DFT results

Ag₂La₃N in Cmmm by r2SCAN → mean atomic volume 24.4 A^3/atom
Al₃CoY₂ in R3̄m by r2SCAN → shear modulus μ 61.3 GPa, E-modulus 149 GPa, Poisson's ratio 0.21, mass density 4.63 g/cm^3, bulk modulus (K) 85.9 GPa, universal elastic anisotropy (AU) 0.00
Ce₂LaNa₃S₆ in C2/m by r2SCAN+rVV10 shifted to the HSE06 gap → direct optical absorption onset E_onset at 1 μm⁻¹ 2.91 eV, computed E_onset − Eg 0.06 eV, direct optical absorption onset E_onset at 10 μm⁻¹ 5.33 eV, α_dir(589 nm) 0.00 per μm, ideal solar conversion efficiency of a 0.5 micron thick PV cell without phonon-assisted absorption 5.1 %
HPtRhV₂ in P4/mmm by r2SCAN → density of states at the Fermi level 0.49 per eV per atom
PtZnBi in F-43m by r2SCAN → Pt–Bi nearest-neighbor distance 2.75 Å, Pt–Zn nearest-neighbor distance 2.75 Å
Sr3La3MgTe8 in R-3m by r2SCAN+rVV10 → density of states at the Fermi level 0.28 per eV per atom
InMoO₆Ti in P4₂nm by r2SCAN+U → average electron effective mass 3.10 m0
SrTe in P6₃/mmc by r2SCAN+rVV10 → mean atomic volume 37.5 A^3/atom
ErLi₃Se₆Tb₂ in C2/m by r2SCAN → mean atomic volume 23.1 A^3/atom
FeNbTe₄ in Pmn2₁ by r2SCAN+rVV10 → Fe 3d partial density of states at the Fermi level per eV per Fe atom 0.38, Nb 4d partial density of states at the Fermi level per eV per Nb atom 0.41, Te 5s partial density of states at the Fermi level per eV per Te atom 0.009, Te 5p partial density of states at the Fermi level per eV per Te atom 0.24
AgPd₆Zn in C2/m by r2SCAN → elastic constant C11 228 GPa, elastic constant C12 146 GPa, elastic constant C13 118 GPa, elastic constant C22 200 GPa, elastic constant C23 152 GPa, elastic constant C33 227 GPa
RbBeP in Pnma by r2SCAN+rVV10 → K/μ 1.80, compressional wave velocity 4.32 km s⁻¹, shear-wave speed cs 2.44 km s⁻¹, average elastic wave velocity vm 2.72 km s⁻¹, θD 280 K, glass limit of κ_lat 0.61 W/m-K
Br₁₄Fe₃K₆ in P1 by r2SCAN+U+rVV10 → fully spin-polarised energy range at the top of the valence band 0.77 eV, spin splitting between the conduction band edges 2.05 eV
CuPb₃Zr₅ in P6₃/mcm by r2SCAN → interband contribution to ε2 at 3 eV 14, interband contribution to ε2 at 5 eV 13
Sc5GeBi2 in Pnma by r2SCAN → per-atom electron population of the occupied Bi(6s) states 1.6, Bi 6s-band center vs. EF (occupied states) -11.66 eV, per-atom electron population of the occupied Bi(6p) states 4.0, Bi 6p-band center vs. EF (occupied states) -3.25 eV
K2Tb2ZrSe6 in C2/m by r2SCAN+rVV10 → effective mass of holes in the b direction 0.41 m0, effective hole mass parallel to a 0.47 m0, effective mass of holes along c* 8.3 m0